Simulation summary

compound  system  theory  remark  Ga 2p core-level shift relative to the mean binding energy inside defect-free GaN [eV]
SiO2 on the polar faces of GaN  Ga atom (bonded to 3 N at 1.86 Å; 2.4 Å from the defect's centre; 3.2 Å into the GaN from the interface at the Ga face (0001) of GaN) at an N vacancy (charge +3; 3.9 Å into the GaN from the interface at the Ga face (0001) of GaN) in a stack  r²SCAN ΔSCF on HSE06 geometries  atoms' shifts narrowly missed their lab check; one small model of the interface; an unsure alignment; a final state kept from drawing electrons into an empty level  1.81